With AM05, we obtain for orthorhombic CoNiPt2 in Pmmm, No. 47 (-4.5% biaxial strain in the (001) plane) a theoretical bandgap of 0.00 eV.
With DFT-PBE, we obtain for Mg2ZnO3 in C2/m (-1% biaxial strain in the (010) plane) a longest Zn–X distance (X = first-shell neighbor) of 2.167 Å and a (010) out-of-plane strain of 0.587 %.
Calculations on tetragonal As2LaRu2 in I4/mmm, No. 139 with optB88-vdW yield a mean density of states in a window of roughly ±0.2 eV centred on EF of 0.555 states/eV per atom.
Calculations on orthorhombic B2ScTa in Pmn21, No. 31 with DFT-PBEsol yield a cell volume per atom of 11.9 A^3/atom.